Computed values

compound & system & functional & remark & stable charge with the Fermi level at the VBM of bixbyite In2O3 [e] & stable charge with the Fermi level at the CBM of bixbyite In2O3 [e] \\
\hline
amorphous Al2O3/bixbyite In2O3(001) interface with one nearby In atom replaced by Cu & distance to interface 1: 3.7 Å, bixbyite In2O3 side & HISS & one site in one model; shallow levels aren't counted & 0.00 & -1 \\